Calculated properties

We ran r2SCAN on tetragonal La2Pd3AlSi4 (P-4m2, #115) and found that its unscreened Drude plasma energy is 4.45 eV, its minimum unscreened plasma energy over polarizations is 2.45 eV, its lowest-energy plasmon is 15.19 eV, its solar energy absorption of an opaque layer is 46 %, its T_lum (film thickness 10 nm) is 28 % and its energy width ΔE of the hyperbolic window is 0.00 eV.
When monoclinic Ba3Rh2Hg2 (C2/m, #12) is calculated with r2SCAN, the unscreened Drude plasma energy is 2.20 eV, the minimum unscreened plasma energy over polarizations is 2.08 eV, the lowest-energy plasmon is 7.25 eV, the solar energy absorption of an opaque layer is 50 %, the T_lum (film thickness 10 nm) is 32 % and the energy width ΔE of the hyperbolic window is 0.00 eV.
When tetragonal Ca2Pt4CuGe3 (P-4m2, #115) is calculated with r2SCAN, the unscreened Drude plasma energy is 4.42 eV, the minimum unscreened plasma energy over polarizations is 3.39 eV, the lowest-energy plasmon is 14.39 eV, the −ε_1/ε_2 at 633 nm is 0.55, the solar energy absorption of an opaque layer is 39 % and the T_lum (film thickness 10 nm) is 35 %.
We ran r2SCAN on tetragonal Y2ZnGa (P4/mmm, #123) and found that its unscreened Drude plasma energy is 3.77 eV, its minimum unscreened plasma energy over polarizations is 3.39 eV, its lowest-energy plasmon is 13.35 eV, its −ε_1/ε_2 at 633 nm is 0.05, its solar energy absorption of an opaque layer is 44 % and its T_lum (film thickness 10 nm) is 21 %.
We ran r2SCAN on monoclinic HfAu5 (C2/m, #12) and found that its unscreened Drude plasma energy is 5.16 eV, its minimum unscreened plasma energy over polarizations is 4.65 eV, its lowest-energy plasmon is 11.02 eV, its solar energy absorption of an opaque layer is 43 %, its T_lum (film thickness 10 nm) is 30 % and its energy width ΔE of the hyperbolic window is 0.00 eV.
We ran r2SCAN on trigonal V2W (P-3m1, #164) and found that its unscreened Drude plasma energy is 6.18 eV, its lowest-energy plasmon is 10.96 eV, its solar energy absorption of an opaque layer is 36 %, its T_lum (film thickness 10 nm) is 18 %, its energy width ΔE of the hyperbolic window is 0.00 eV and its mean interband ε″ (800–2500 nm) is 37.
We ran r2SCAN on orthorhombic Ni2GeP (Pnma, #62) and found that its unscreened Drude plasma energy is 4.63 eV, its minimum unscreened plasma energy over polarizations is 3.40 eV, its lowest-energy plasmon is 20.09 eV, its −ε_1/ε_2 at 633 nm is 0.33, its solar energy absorption of an opaque layer is 39 % and its T_lum (film thickness 10 nm) is 26 %.
We ran r2SCAN on tetragonal Y2PtGa (P4/mmm, #123) and found that its unscreened Drude plasma energy is 4.35 eV, its minimum unscreened plasma energy over polarizations is 3.65 eV, its lowest-energy plasmon is 11.90 eV, its −ε_1/ε_2 at 633 nm is 0.50, its solar energy absorption of an opaque layer is 39 % and its T_lum (film thickness 10 nm) is 32 %.
We ran r2SCAN on Ta3MoGa2C2 (P3m1) and found that its unscreened Drude plasma energy is 4.52 eV, its minimum unscreened plasma energy over polarizations is 2.21 eV, its lowest-energy plasmon is 21.65 eV, its solar energy absorption of an opaque layer is 44 %, its T_lum (film thickness 10 nm) is 27 % and its energy width ΔE of the hyperbolic window is 0.00 eV.
When CaAlSi2 (P-3m1) is calculated with r2SCAN, the unscreened Drude plasma energy is 2.64 eV, the minimum unscreened plasma energy over polarizations is 1.54 eV, the lowest-energy plasmon is 14.67 eV, the interband transition threshold is 0.43 eV, the solar energy absorption of an opaque layer is 59 % and the T_lum (film thickness 10 nm) is 31 %.
We ran r2SCAN on NbNi3Si2 (C2/m) and found that its unscreened Drude plasma energy is 1.93 eV, its minimum unscreened plasma energy over polarizations is 1.70 eV, its lowest-energy plasmon is 20.16 eV, its solar energy absorption of an opaque layer is 47 %, its T_lum (film thickness 10 nm) is 23 % and its energy width ΔE of the hyperbolic window is 0.00 eV.
We ran r2SCAN on orthorhombic ordered Ba0.5Sr0.5PdAl2 (Amm2, #38) and found that its unscreened Drude plasma energy is 3.91 eV, its minimum unscreened plasma energy over polarizations is 3.16 eV, its lowest-energy plasmon is 11.60 eV, its −ε_1/ε_2 at 633 nm is 0.48, its solar energy absorption of an opaque layer is 42 % and its T_lum (film thickness 10 nm) is 45 %.
We ran r2SCAN on orthorhombic CaAl (Cmcm, #63) and found that its unscreened Drude plasma energy is 4.28 eV, its minimum unscreened plasma energy over polarizations is 2.45 eV, its lowest-energy plasmon is 11.71 eV, its −ε_1/ε_2 at 633 nm is 0.56, its solar energy absorption of an opaque layer is 38 % and its T_lum (film thickness 10 nm) is 34 %.
When tetragonal ordered BaMg2Ge1.5Si0.5 (P-4m2, #115) is calculated with r2SCAN, the unscreened Drude plasma energy is 4.24 eV, the minimum unscreened plasma energy over polarizations is 0.63 eV, the lowest-energy plasmon is 11.89 eV, the solar energy absorption of an opaque layer is 50 %, the T_lum (film thickness 10 nm) is 32 % and the energy width ΔE of the hyperbolic window is 1.09 eV.
When orthorhombic Ag2In8Ga3 (Cmmm, #65) is calculated with r2SCAN, the unscreened Drude plasma energy is 6.07 eV, the minimum unscreened plasma energy over polarizations is 5.80 eV, the lowest-energy plasmon is 11.19 eV, the −ε_1/ε_2 at 633 nm is 1.6, the solar energy absorption of an opaque layer is 15 % and the T_lum (film thickness 10 nm) is 14 %.
When Ca2NiPd3Sn4 (P-4m2) is calculated with r2SCAN, the unscreened Drude plasma energy is 5.03 eV, the minimum unscreened plasma energy over polarizations is 3.29 eV, the lowest-energy plasmon is 12.68 eV, the −ε_1/ε_2 at 633 nm is 0.90, the solar energy absorption of an opaque layer is 33 % and the T_lum (film thickness 10 nm) is 40 %.